DFT results

PET-OMat-S (machine-learned potential) predicts that monoclinic RbInBr4 in P21/c has a Hill-averaged shear modulus GH of 6.74 GPa, a Young's modulus (Voigt–Reuss–Hill average) of 17.17 GPa, a polycrystalline Poisson's ratio ν (Hill average) of 0.275, a longitudinal acoustic velocity (polycrystalline average) of 2.365 km s⁻¹, an isotropic aggregate VS of 1.318 km s⁻¹ and an elastic Debye temperature θD of 131.0 K.

MACE-MPA-0 (machine-learned potential) predicts that orthorhombic CaSnTi2O6 in Pmm2 has a Hill-averaged shear modulus GH of 44.46 GPa, a Young's modulus (Voigt–Reuss–Hill average) of 111.1 GPa, a polycrystalline Poisson's ratio ν (Hill average) of 0.250, a longitudinal acoustic velocity (polycrystalline average) of 5.655 km s⁻¹, an isotropic aggregate VS of 3.265 km s⁻¹ and an elastic Debye temperature θD of 448.2 K.